Simulation summary

NaCa2Ir2O7 (Cmc21) was studied in r²SCAN+rVV10 (remark: the magnetic order is undecided), where its largest atomic moment equals 0.63 μB, its magnetisation equals 0.25 T, its size of the spin polarisation at Fermi level equals 100 % and its lead of parallel spins over the best other order equals -1 meV per magnetic atom.

Within r²SCAN+U+rVV10, cobalt dioxide (P-31m, no. 162) (remark: the magnetic order is undecided) is found to have a largest atomic moment of 2.79 μB and a magnetisation of 0.00 T.

Within r²SCAN+rVV10, V2PTe2 (R-3m, no. 166) (remark: the magnetic order is undecided) is found to have a largest atomic moment of 1.34 μB, a magnetisation of 0.00 T and a size of the spin polarisation at Fermi level of 0.00 %.

Within r²SCAN+U, CuMg24Zn4V3O32 (Immm, no. 71) (remark: the magnetic order is undecided) is found to have a largest atomic moment of 2.21 μB, a magnetisation of 0.04 T and a lead of parallel spins over the best other order of -38 meV per magnetic atom.

Within r2SCAN, BaLa2NiO5 (I4/mcm, no. 140) is found to have a largest atomic moment of 1.49 μB, a magnetisation of 0.00 T and a lead of parallel spins over the best other order of -1 meV per magnetic atom.

BiCu3Ni4O12 (Im-3, no. 204) was studied in r²SCAN+rVV10, where its largest atomic moment equals 0.92 μB, its magnetisation equals 0.25 T, its size of the spin polarisation at Fermi level equals 100 % and its lead of parallel spins over the best other order equals 19 meV per magnetic atom.

Rb4SrGd2ThO8 (C2/m, no. 12) was studied in r²SCAN+rVV10, where its largest atomic moment equals 6.87 μB, its magnetisation equals 0.00 T and its lead of parallel spins over the best other order equals -2 meV per magnetic atom.

Within r2SCAN, CeTbSe3 (Pnma) (remark: 4f moments left out; the magnetic order is undecided) is found to have a largest atomic moment of 1.00 μB and a magnetisation of 0.09 T.

Cr2IrNb3O12 (I41md, no. 109) was studied in r²SCAN+U, where its largest atomic moment equals 2.41 μB, its magnetisation equals 0.00 T and its lead of parallel spins over the best other order equals -2 meV per magnetic atom.

Within r2SCAN, Ba3Ir2O9 (P-3m1) is found to have a largest atomic moment of 0.95 μB, a magnetisation of 0.00 T and a lead of parallel spins over the best other order of -139 meV per magnetic atom.

KSc8B12 (Pmma, no. 51) was studied in r²SCAN+rVV10, where its largest atomic moment equals 0.09 μB, its magnetisation equals 0.00 T, its size of the spin polarisation at Fermi level equals 0.00 % and its lead of parallel spins over the best other order equals -10 meV per magnetic atom.

Within r2SCAN, Y2CoRuGa2 (Pmc21) is found to have a largest atomic moment of 1.46 μB, a magnetisation of 0.00 T, a size of the spin polarisation at Fermi level of 0.00 % and a lead of parallel spins over the best other order of -36 meV per magnetic atom.

Within r²SCAN+U+rVV10, CaTiF5 (C2/c) (remark: the magnetic order is undecided) is found to have a largest atomic moment of 0.69 μB, a magnetisation of 0.11 T and a lead of parallel spins over the best other order of 0.0 meV per magnetic atom.

Within r2SCAN, Hf29TiO32N18 (Cm) (remark: the magnetic order is undecided) is found to have a largest atomic moment of 1.22 μB, a magnetisation of 0.02 T and a lead of parallel spins over the best other order of 0.0 meV per magnetic atom.

Within r²SCAN+U, NiFe5O9 (P-1, no. 2) is found to have a largest atomic moment of 3.88 μB, a magnetisation of 0.47 T and a lead of parallel spins over the best other order of -169 meV per magnetic atom.

Within r2SCAN, Dy2Co2Sn (Immm, no. 71) (remark: 4f moments left out) is found to have a largest atomic moment of 1.36 μB, a magnetisation of 0.18 T, a size of the spin polarisation at Fermi level of 46 % and a lead of parallel spins over the best other order of 21 meV per magnetic atom.

Within r2SCAN, Ti6VZn3Al18 (R-3, no. 148) (remark: the magnetic order is undecided) is found to have a largest atomic moment of 1.15 μB, a magnetisation of 0.04 T, a size of the spin polarisation at Fermi level of 21 % and a lead of parallel spins over the best other order of 2.5 meV per magnetic atom.

Within r2SCAN, BiNb2O6 (Pmc21) (remark: the magnetic order is undecided) is found to have a largest atomic moment of 0.24 μB, a magnetisation of 0.09 T, a size of the spin polarisation at Fermi level of 91 % and a lead of parallel spins over the best other order of 1 meV per magnetic atom.

Within r2SCAN, Gd16Si7O36(AsO4) (P1, no. 1) (remark: the magnetic order is undecided) is found to have a largest atomic moment of 6.87 μB, a magnetisation of 0.01 T and a lead of parallel spins over the best other order of -3 meV per magnetic atom.

Co4PtGe (Amm2, no. 38) was studied in r2SCAN, where its largest atomic moment equals 1.86 μB, its magnetisation equals 1.14 T, its size of the spin polarisation at Fermi level equals 64 % and its lead of parallel spins over the best other order equals 38.9 meV per magnetic atom.

Within r2SCAN, Ta2V4O13 (C2/m, no. 12) is found to have a largest atomic moment of 0.77 μB, a magnetisation of 0.20 T and a lead of parallel spins over the best other order of 2 meV per magnetic atom.

Cr8PaSn7GeAs7O48 (Cmm2, no. 35) was studied in HSE06 (remark: the magnetic order is undecided), where its largest atomic moment equals 2.47 μB, its magnetisation equals 0.09 T and its lead of parallel spins over the best other order equals -1 meV per magnetic atom.

Within r2SCAN, Nb5VGe5 (I222) (remark: the magnetic order is undecided) is found to have a largest atomic moment of 0.22 μB, a magnetisation of 0.00 T, a size of the spin polarisation at Fermi level of 0.00 % and a lead of parallel spins over the best other order of 0.0 meV per magnetic atom.

Co2TaGe (I4/mmm) was studied in r2SCAN (remark: the magnetic order is undecided), where its largest atomic moment equals 1.15 μB, its magnetisation equals 0.00 T, its size of the spin polarisation at Fermi level equals 0.00 % and its lead of parallel spins over the best other order equals -5 meV per magnetic atom.